First-principles data

| Crystal | Case | Theory | Remark | Result |
|---|---|---|---|---|
| otherwise hydrogen-terminated Si(001) 2x1 surface | reaction Si2H6(g) → Si2H5* + H* (dissociative adsorption) at the two atoms of one dimer (bare Si and bare Si), lateral cell area of 2.36 nm² | transition-state theory on r2SCAN+rVV10 | this method missed its lab check on barriers | common logarithm of the barrier-crossing frequency per free site, in s⁻¹, from the gas at 1 Torr and 400 °C 3.4; common logarithm of the barrier-crossing frequency per free site, in s⁻¹, from the gas at 1 Torr and 600 °C 3.0; common logarithm of the barrier-crossing frequency per free site, in s⁻¹, from the gas at 1 Torr and 800 °C 2.9; common logarithm of the barrier-crossing frequency per free site, in s⁻¹, from the gas at 1 Torr and 1000 °C 2.7; log10 k_ads→TS (k in s⁻¹) at 400 °C 11.3; log10 k_ads→TS (k in s⁻¹) at 600 °C 11.5 |
| α-cristobalite SiO2(101) with 4.9 single silanols per nm² | reaction O-SiMe2(NMe2)* + N2O → O-SiMe(NMe2)(OMe)* + N2 (oxidant's insertion; following O-H* + SiMe2(NMe2)2 → O-SiMe2(NMe2)* + HNMe2; the grafted Si is bonded to one O of the surface), 1.63 nm² cell | transition-state theory on HSE06-D3(BJ)//r2SCAN+rVV10 | not checked against measurements | common logarithm of the barrier-crossing frequency per free site, in s⁻¹, from the gas at 1 Torr and 100 °C -33.1; common logarithm of the barrier-crossing frequency per free site, in s⁻¹, from the gas at 1 Torr and 200 °C -25.5; common logarithm of the barrier-crossing frequency per free site, in s⁻¹, from the gas at 1 Torr and 300 °C -20.6; common logarithm of the barrier-crossing frequency per free site, in s⁻¹, from the gas at 1 Torr and 400 °C -17.0; log10 k_ads→TS (k in s⁻¹) at 100 °C -26.8; log10 k_ads→TS (k in s⁻¹) at 200 °C -18.6 |
| otherwise H-covered Si(001)-2×1, with one Ge atom in the nearest like top site that isn't bonded to the site | reaction Si2H6(g) → SiH3* + SiH3* (dissociative adsorption) at the two atoms of one dimer (bare Si and bare Si), 2.36 nm² cell | transition-state theory on HSE06-D3(BJ)//r2SCAN+rVV10 with a CCSD(T) cluster correction | r2SCAN+rVV10 missed its lab check on barriers | common logarithm of the barrier-crossing frequency per free site, in s⁻¹, from the gas at 1 Torr and 400 °C 0.7; common logarithm of the barrier-crossing frequency per free site, in s⁻¹, from the gas at 1 Torr and 600 °C 1.0; common logarithm of the barrier-crossing frequency per free site, in s⁻¹, from the gas at 1 Torr and 800 °C 1.2; common logarithm of the barrier-crossing frequency per free site, in s⁻¹, from the gas at 1 Torr and 1000 °C 1.3; log10 k_ads→TS (k in s⁻¹) at 400 °C 8.5; log10 k_ads→TS (k in s⁻¹) at 600 °C 9.2 |